## GaZrSc2C (space group P4/mmm, tetragonal)
r²SCAN results
per-atom electron population of the occupied Sc(3d) states: 1.8
E_F-referenced center of mass of the occupied Sc 3d partial DOS: -2.22 eV
per-atom electron population of the occupied Zr(4d) states: 2.9
E_F-referenced center of mass of the occupied Zr 4d partial DOS: -2.34 eV
per-atom electron population of the occupied Ga(4s) states: 1.2
E_F-referenced center of mass of the occupied Ga 4s partial DOS: -6.50 eV

## Ga3V2Ti4C3 (space group C2/c, monoclinic)
r²SCAN results
per-atom electron population of the occupied Ga(4p) states: 2.3
E_F-referenced center of mass of the occupied Ga 4p partial DOS: -2.90 eV
per-atom electron population of the occupied C(2p) states: 3.3
E_F-referenced center of mass of the occupied C 2p partial DOS: -3.92 eV

## C12I4F6 (space group P21212)
r2SCAN+rVV10 results
per-atom electron population of the occupied C(2p) states: 2.4
centroid of the occupied C 2p PDOS (E_VBM = 0): -5.48 eV
per-atom electron population of the occupied I(5p) states: 4.8
centroid of the occupied I 5p PDOS (E_VBM = 0): -1.55 eV
per-atom electron population of the occupied F(2p) states: 5.2
centroid of the occupied F 2p PDOS (E_VBM = 0): -6.21 eV

## Mg2Ir2Zn (space group Immm)
r²SCAN results
per-atom electron population of the occupied Ir(5d) states: 8.5
E_F-referenced center of mass of the occupied Ir 5d partial DOS: -2.58 eV
per-atom electron population of the occupied Zn(3d) states: 9.9
E_F-referenced center of mass of the occupied Zn 3d partial DOS: -7.11 eV

## PuMnBaSe4 (space group P2_1/m, monoclinic)
r2SCAN+rVV10 results
per-atom electron population of the occupied Ba(5p) states: 6.0
centroid of the occupied Ba 5p PDOS (E_VBM = 0): -12.88 eV
per-atom electron population of the occupied Mn(3d) states: 5.4
centroid of the occupied Mn 3d PDOS (E_VBM = 0): -2.81 eV
per-atom electron population of the occupied Pu(6d) states: 2.1
per-atom electron population of the occupied Pu(5f) states: 5.3

## TiMn3CaSr3O12 (space group Pma2, orthorhombic)
r2SCAN+U results
per-atom electron population of the occupied Mn(3d) states: 4.8
centroid of the occupied Mn 3d PDOS (E_VBM = 0): -4.26 eV
per-atom electron population of the occupied Ti(3d) states: 2.0
centroid of the occupied Ti 3d PDOS (E_VBM = 0): -3.46 eV
per-atom electron population of the occupied O(2p) states: 5.1
centroid of the occupied O 2p PDOS (E_VBM = 0): -2.42 eV

## Pt4FeNb (space group C2/m, monoclinic)
r²SCAN results
per-atom electron population of the occupied Nb(4d) states: 4.1
E_F-referenced center of mass of the occupied Nb 4d partial DOS: -3.28 eV
per-atom electron population of the occupied Fe(3d) states: 6.5
E_F-referenced center of mass of the occupied Fe 3d partial DOS: -3.34 eV
per-atom electron population of the occupied Pt(5d) states: 8.9
E_F-referenced center of mass of the occupied Pt 5d partial DOS: -3.64 eV

## C5H5NOS (space group Pna2_1, orthorhombic)
r2SCAN+rVV10 results
per-atom electron population of the occupied N(2p) states: 3.6
centroid of the occupied N 2p PDOS (E_VBM = 0): -3.39 eV
per-atom electron population of the occupied S(3p) states: 3.7
centroid of the occupied S 3p PDOS (E_VBM = 0): -3.18 eV

## Ni14GeSb (space group P4/mmm, tetragonal)
r²SCAN results
per-atom electron population of the occupied Ni(3d) states: 8.8
E_F-referenced center of mass of the occupied Ni 3d partial DOS: -2.23 eV
per-atom electron population of the occupied Ge(4s) states: 1.5
E_F-referenced center of mass of the occupied Ge 4s partial DOS: -9.79 eV
per-atom electron population of the occupied Ge(4p) states: 3.2
E_F-referenced center of mass of the occupied Ge 4p partial DOS: -4.81 eV

## Na5IrO6 (space group C2/m)
r²SCAN results
per-atom electron population of the occupied Ir(5d) states: 5.9
E_F-referenced center of mass of the occupied Ir 5d partial DOS: -5.66 eV
per-atom electron population of the occupied O(2p) states: 5.0
E_F-referenced center of mass of the occupied O 2p partial DOS: -2.42 eV

## KPdS2O8 (space group C2/m, monoclinic)
r²SCAN results
per-atom electron population of the occupied K(3p) states: 6.0
centroid of the occupied K 3p PDOS (E_VBM = 0): -11.41 eV
per-atom electron population of the occupied Pd(4d) states: 8.1
centroid of the occupied Pd 4d PDOS (E_VBM = 0): -2.87 eV
per-atom electron population of the occupied S(3p) states: 1.2
centroid of the occupied S 3p PDOS (E_VBM = 0): -6.78 eV

## CoTm2BaO5 (space group Pnma, orthorhombic)
r2SCAN+U results
per-atom electron population of the occupied Ba(5p) states: 5.8
centroid of the occupied Ba 5p PDOS (E_VBM = 0): -11.54 eV
per-atom electron population of the occupied Tm(5d) states: 1.3
centroid of the occupied Tm 5d PDOS (E_VBM = 0): -3.26 eV
per-atom electron population of the occupied Co(3d) states: 7.2
centroid of the occupied Co 3d PDOS (E_VBM = 0): -2.93 eV

## Ca2CoPt3Ge4 (space group P-4m2)
r²SCAN results
per-atom electron population of the occupied Ge(4p) states: 3.1
E_F-referenced center of mass of the occupied Ge 4p partial DOS: -3.77 eV

## A-type La2O3
r²SCAN results
per-atom electron population of the occupied La(5d) states: 1.2
centroid of the occupied La 5d PDOS (E_VBM = 0): -1.79 eV
per-atom electron population of the occupied La(4f) states: 0.2
centroid of the occupied La 4f PDOS (E_VBM = 0): -0.94 eV
per-atom electron population of the occupied O(2p) states: 4.8
centroid of the occupied O 2p PDOS (E_VBM = 0): -1.20 eV

## PuAgTlCl6 (space group P-31c, trigonal)
r2SCAN+U results
per-atom electron population of the occupied Tl(6s) states: 1.9
centroid of the occupied Tl 6s PDOS (E_VBM = 0): -3.36 eV
per-atom electron population of the occupied Tl(6p) states: 0.6
per-atom electron population of the occupied Ag(4d) states: 9.9
centroid of the occupied Ag 4d PDOS (E_VBM = 0): -1.58 eV
per-atom electron population of the occupied Pu(6d) states: 2.2

## AuFeZr3 (space group Fmmm, orthorhombic)
r²SCAN results
per-atom electron population of the occupied Zr(4d) states: 3.1
E_F-referenced center of mass of the occupied Zr 4d partial DOS: -1.82 eV
per-atom electron population of the occupied Fe(3d) states: 6.9
E_F-referenced center of mass of the occupied Fe 3d partial DOS: -1.94 eV
per-atom electron population of the occupied Au(5d) states: 9.5
E_F-referenced center of mass of the occupied Au 5d partial DOS: -5.19 eV